Simulation summary

At the r²SCAN with a full core hole level, a hydroxyl's O at interstitial H (charge +1) in low-density amorphous InGaZnO4 (4.75 g/cm³) (remark: such values missed their lab check; a learned potential made the glass; some sites include a lasting rearrangement of the glass) shows a shift of the onset of the O K-edge absorption (relative to the same atom without the defect, mean over the 3 sites where it's bonded to 2 In) of 1.93 eV, an avg. O K-edge XAS ΔE_onset (3 sites bonded to 2 In + 1 Zn, ref. same atom without defect) of 2.20 eV, an avg. O K-edge XAS ΔE_onset (6 sites bonded to 1 In + 2 Zn, ref. same atom without defect) of 1.97 eV, a site-averaged oxygen K-edge X-ray absorption centroid shift (16 sites, each referenced to the same atom without the defect) of 0.80 eV, a change in centroid energy of an atom's O K-edge absorption on introducing the defect, lowest of 16 sites of 0.52 eV and a defect-induced shift of the O K-edge XAS centroid for the same atom (highest of 16 sites) of 1.36 eV.

According to r²SCAN with a full core hole, an O atom (neighbours Ga at 1.86 Å (which has 4 O), Ga at 1.90 Å (4 O), Ga at 1.92 Å (4 O); 2.61 Å from the defect) at an O vacancy (charge 0; the missing O was bonded to 2 In and 1 Ga; nearest metals In at 1.6 Å, In at 1.8 Å, Ga at 2.2 Å, Ga at 3.6 Å and Ga at 3.7 Å) in a-In-Ga-O (cation ratio In:Ga = 1:1) (remark: such values missed their lab check; a learned potential made the glass) has a defect-induced shift of the same atom's O K-edge onset of 0.00 eV and a shift of the intensity-weighted mean energy of the O K-edge absorption vs. the same atom with the defect absent of -0.21 eV.

According to r²SCAN with a full core hole, an O atom (neighbours Ga at 1.80 Å (which has 4 O), Ga at 1.82 Å (4 O), Ga at 2.34 Å (4 O); 3.01 Å from the defect) at an O vacancy (charge 0; the missing O was bonded to 3 Ga; nearest metals Ga at 1.1 Å, Ga at 1.7 Å, Ga at 2.6 Å, Ga at 3.1 Å and Ga at 3.5 Å) in amorphous Ga2O3 (remark: such values missed their lab check; a learned potential made the glass) has a defect-induced shift of the same atom's O K-edge onset of -0.78 eV and a shift of the intensity-weighted mean energy of the O K-edge absorption vs. the same atom with the defect absent of -0.32 eV.

According to r²SCAN with half a core hole, an O atom (neighbours Ga at 1.82 Å (which has 4 O), Zn at 1.92 Å (4 O), Zn at 1.95 Å (3 O); 3.47 Å from the defect) at an O vacancy (charge 0; the missing O was bonded to 2 In and 2 Zn; nearest metals Zn at 1.7 Å, In at 2.2 Å, In at 2.6 Å, Zn at 3.0 Å and Ga at 3.1 Å) in amorphous oxide with a metal composition of In:Ga:Zn = 1:1:2 (remark: such values missed their lab check; a learned potential made the glass) has a defect-induced shift of the same atom's O K-edge onset of -0.03 eV and a shift of the intensity-weighted mean energy of the O K-edge absorption vs. the same atom with the defect absent of 0.66 eV.

According to LAK with a full core hole on r²SCAN geometries, an O atom (neighbours In at 2.08 Å (which has 5 O), In at 2.13 Å (6 O), In at 2.16 Å (5 O); 2.86 Å from the defect) at an O vacancy (charge 0; the missing O was bonded to 2 In and 2 Zn; nearest metals Zn at 1.6 Å, Zn at 1.9 Å, In at 2.1 Å, In at 2.5 Å and Ga at 3.4 Å) in amorphous oxide with a metal composition of In:Ga:Zn = 2:1:1 (remark: such values missed their lab check; a learned potential made the glass) has a defect-induced shift of the same atom's O K-edge onset of -0.35 eV and a shift of the intensity-weighted mean energy of the O K-edge absorption vs. the same atom with the defect absent of -0.07 eV.

At the LAK with a full core hole on r²SCAN geometries level, an O atom (neighbours In at 2.05 Å (which has 4 O), In at 2.12 Å (6 O), In at 2.20 Å (5 O); 2.12 Å from the defect) at an O vacancy (charge +2; the missing O was bonded to 4 In; nearest metals In at 2.2 Å, In at 2.5 Å, In at 2.9 Å, In at 3.0 Å and In at 3.6 Å) in amorphous In2O3 (a-In2O3) (remark: such values missed their lab check; a learned potential made the glass) shows a defect-induced shift of the same atom's O K-edge onset of -0.31 eV and a shift of the intensity-weighted mean energy of the O K-edge absorption vs. the same atom with the defect absent of -0.41 eV.

At the r²SCAN with a full core hole level, an O atom (of a hydroxyl; neighbours Zn at 2.01 Å (which has 4 O), In at 2.17 Å (5 O), Zn at 2.32 Å (5 O); H at 0.990 Å; 0.99 Å from the defect) at interstitial H (charge +1; as a hydroxyl; nearest metals Zn at 2.4 Å, Zn at 2.4 Å, In at 2.5 Å, Zn at 2.8 Å and In at 2.9 Å) in amorphous oxide with a metal composition of In:Ga:Zn = 5:1:6 (remark: such values missed their lab check; a learned potential made the glass) shows a defect-induced shift of the same atom's O K-edge onset of 1.92 eV and a shift of the intensity-weighted mean energy of the O K-edge absorption vs. the same atom with the defect absent of 1.57 eV.

According to LAK with a full core hole on r²SCAN geometries, an O atom (neighbours Ga at 1.87 Å (which has 4 O), In at 2.13 Å (4 O), In at 2.16 Å (5 O); 2.76 Å from the defect) at an O vacancy (charge 0; the missing O was bonded to 1 In, 1 Ga and 2 Zn; nearest metals Ga at 1.7 Å, Zn at 1.9 Å, Zn at 2.0 Å, In at 2.9 Å and Ga at 3.2 Å) in amorphous oxide with a metal composition of In:Ga:Zn = 4:2:3 (remark: such values missed their lab check; a learned potential made the glass) has a defect-induced shift of the same atom's O K-edge onset of -0.23 eV and a shift of the intensity-weighted mean energy of the O K-edge absorption vs. the same atom with the defect absent of -0.08 eV.